We ran HSE06 on V_O in low-density a-InGaZnO4 (5.24 g/cm³) (N = 168 atoms, sample 4, E_F − E_CBM = 0, with respect to ½O2) (remark: a learned potential made the glass; not checked against measurements) and found that its formation energy at the most stable site in charge state +2 is 2.27 eV and its formation energy at the most stable site in charge state 0 is 2.59 eV.